r²SCAN run on ZB GaAs, hydrogen at an interstitial site complexed with a sulfur-for-arsenic substitution (H_{i}–S_{As}), charge 0, C3v symmetry finished: bond length H-Ga (at the defect, 64-site cell, one k-point) = 1.607 Å, mean distance from S to 3 Ga neighbours (for the defect's S, 64-site cell, one k-point) = 2.384 Å, net spin moment = 0 μB